First-principles data

| Compound | Case | Method | r(Ge-H) [Å] | Centre-to-ligand Ge–I distance [Å] | H–Ge–I angle [degrees] | Bond angle ∠(I–Ge–I) [degrees] |
|---|---|---|---|---|---|---|
| gaseous GeHI2 | name: diiodogermyl radical | ωB97X-D3(BJ) | 1.547 | 2.485 | 108 | 110 |